interstitial Ga in amorphous Ti$_{37}$Al$_{27}$C$_{36}$, relaxation started from the biggest holes in the network, averaged over sites; PBEsol on r²SCAN geometries (remark: the same calculation in r2SCAN missed its lab check; a learned potential made the glass; an estimate, as the glass settled further at some sites; some hops don't start from their lowest state; single hops understate the barrier to diffusion); transition-state solution energy for the easiest hop, relative to bulk gallium 1.35 eV
interstitial Ag in amorphous W$_{39}$Si$_{23}$N$_{38}$, relaxation started from the biggest holes in the network, averaged over sites; RPBE on r²SCAN geometries (remark: the same calculation in r2SCAN missed its lab check; a learned potential made the glass; an estimate, as the glass settled further at some sites; some hops end in hardly any well; single hops understate the barrier to diffusion); transition-state solution energy for the easiest hop, relative to bulk silver 2.87 eV
an extra V atom in amorphous Ta50N32O18, relaxed from the largest voids, mean over sites; PBEsol on r²SCAN geometries (remark: the same calculation in r2SCAN missed its lab check; a learned potential made the glass; an estimate, as the glass settled further at some sites; other atoms move most in some hops; some hops don't start from their lowest state; single hops understate the barrier to diffusion); transition-state solution energy for the easiest hop, relative to bulk vanadium 0.89 eV
interstitial Zr in amorphous Ru$_{72}$B$_{28}$, relaxation started from the biggest holes in the network, averaged over sites; RPBE on r²SCAN geometries (remark: not checked against measurements; a learned potential made the glass; some hops don't start from their lowest state; other atoms move most in some hops); transition-state solution energy for the easiest hop, relative to bulk zirconium 1.10 eV
interstitial K in amorphous Ta$_{4}$N$_{5}$, relaxation started from the biggest holes in the network, averaged over sites; PBEsol on r²SCAN geometries (remark: the same calculation in r2SCAN missed its lab check; a learned potential made the glass; an estimate, as the glass settled further at some sites; single hops understate the barrier to diffusion); transition-state solution energy for the easiest hop, relative to bulk potassium 4.22 eV
interstitial Ta in amorphous TaN, relaxation started from the biggest holes in the network, averaged over sites; RPBE on r²SCAN geometries (remark: the same calculation in r2SCAN missed its lab check; a learned potential made the glass; other atoms move most in some hops; an estimate, as the glass settled further at some sites; single hops understate the barrier to diffusion); transition-state solution energy for the easiest hop, relative to bulk tantalum 2.33 eV
interstitial Au in amorphous Ni$_{50}$Ta$_{50}$, relaxation started from the biggest holes in the network, averaged over sites; r2SCAN meta-GGA (remark: not checked against measurements; a learned potential made the glass; other atoms move most in some hops); transition-state solution energy for the easiest hop, relative to bulk gold 2.85 eV
interstitial Zr in amorphous Pd$_{80}$Si$_{20}$, relaxation started from the biggest holes in the network, averaged over sites; r2SCAN meta-GGA (remark: not checked against measurements; a learned potential made the glass; other atoms move most in some hops); transition-state solution energy for the easiest hop, relative to bulk zirconium -0.56 eV
interstitial Ge in amorphous Ni$_{55}$W$_{45}$, relaxation started from the biggest holes in the network, averaged over sites; r2SCAN meta-GGA (remark: not checked against measurements; a learned potential made the glass; other atoms move most in some hops; some hops end in hardly any well); transition-state solution energy for the easiest hop, relative to bulk germanium 1.57 eV